r2SCAN+rVV10//rev-vdW-DF2 predicts that solid-phase Ir(acac)3 (acac = acetylacetonate) (molecular crystal, SG P21/c, 4 f.u./primitive cell, hypothetical packing modeled on the Cr analog) (remark: the same calculation in rev-vdW-DF2 missed its lab check on differences between like compounds) has a static sublimation energy (no vibrations) of 156.0 kJ/mol and a sublimation enthalpy at 298 K of 149.1 kJ/mol.